Calculated properties

| crystal | symmetry | method | mass per unit volume [g/cm³] | formation energy with respect to competing phases [meV per atom] | E_coh [eV/atom] |
|---|---|---|---|---|---|
| BaSrMgIrO₆ | F4̄3m, no. 216 | r2SCAN | 7.00 | 7 | 5.28 |